Compound; Space group; Case; Theory; Remark; Result
chalcopyrite MgSiN2; I-42d; +2.4% biaxial strain in the (001) plane; WC; -; me* 0.43 m0
CrRh3; Pm-3m; +2% biaxial strain in the (001) plane, other dimensions held; r2SCAN; doubtful; "strain energy Es 16.02 meV/atom; mean biaxial stress (tension positive) 9.017 GPa"
In2MgS3; P-3m1; lattice fixed to that of MgY2S3; PET-OMat-S (machine-learned potential); -; "Hill-averaged shear modulus GH 31.94 GPa; Young's modulus (Voigt–Reuss–Hill average) 83.85 GPa; elastic constant C11 117.9 GPa; elastic constant C12 50.71 GPa; elastic constant C13 55.40 GPa; elastic constant C33 112.9 GPa"
monoclinic BiBaO3; C2/m; under uniaxial strain of +4.5% in the [001] direction, other dimensions fixed; LDA; -; "density of states within about 0.2 eV of the Fermi energy 0.096 states/eV per atom; strain energy Es 21.41 meV/atom; longitudinal stress in uniaxial tension (+) or compression (−) 9.021 GPa"
RhKCsF6; P3m1; [0001]–[1-100] shear strain: +4.5%; HSE06; -; calculated band gap 2.24 eV
AlNaSiSe4; I-4; -; AM05; -; cell volume per atom 26.4 Å3/atom
PdFe4Mn5; P4/mmm; -; PBEsol; -; cell volume per atom 11.4 Å3/atom
RuSiO4; Cmmm; -; BEEF-vdW; -; "density of states within about 0.2 eV of the Fermi energy 0.427 states/eV per atom; Hill-averaged shear modulus GH 127.3 GPa; Young's modulus (Voigt–Reuss–Hill average) 326.3 GPa; polycrystalline Poisson's ratio ν (Hill average) 0.282; vL (polycrystal) 8.592 km s⁻¹; transverse sound velocity vt of the polycrystalline aggregate 4.737 km s⁻¹"
Bi2S3; P21/m; on the lattice of Bi2Se3; r²SCAN+D4; -; median optical excitation energy 3.637 eV
Cu2NiAl3; P4/mmm; on the lattice of Ru2NiAl3; optPBE-vdW; -; density of states within about 0.2 eV of the Fermi energy 0.226 states/eV per atom
Ga3As2Sb; P31m; -; r2SCAN; -; cell volume per atom 24.7 Å3/atom
Pb2TiCaO6; F-43m; lattice fixed to that of CaZrPb2O6; PBEsol; -; median optical excitation energy 4.684 eV
ScNaTe2; R-3m; -; r2SCAN; -; cell volume per atom 28.9 Å3/atom
AlBrI2; P-1; pressurized to 2 GPa; BEEF-vdW; -; calculated band gap 2.84 eV
In4N2AsSb; Pmm2; -; r2SCAN; -; cell volume per atom 22.6 Å3/atom
MnIr2Ge; Fm-3m; -; PBEsol; -; formation energy from the elements -0.14 eV atom⁻¹
Li2CaNb2O7; I4/mmm; -; SevenNet-0 (machine-learned potential); -; bulk modulus 99 GPa
chalcopyrite GaAgS2; I-42d; -; TASK; -; median optical excitation energy 7.225 eV
Pt3MoTi4; P4/mmm; -; PBEsol; -; formation energy from the elements -0.72 eV atom⁻¹
K4Na2SbBi; P-6m2; -; PET-MAD-S 1.6 (machine-learned potential); -; min. optical phonon freq. at Γ (imag. as negative) 38.38 cm^-1
DyCsO2; R-3m; lattice fixed to that of RbDyO2; HSE06; -; maximum local spin moment 4.878 μB
BaSeCl; C2/m; -; SevenNet-l3i5 (machine-learned potential); -; cell volume per atom 33.1 Å3/atom
CrVZr4N6; C2/m; -; r2SCAN; -; formation energy from the elements -1.50 eV atom⁻¹
NiCo2NbSi5; P3m1; uniaxially strained by +1.5% along [1-100]; r2SCAN; -; cell volume per atom 13.5 Å3/atom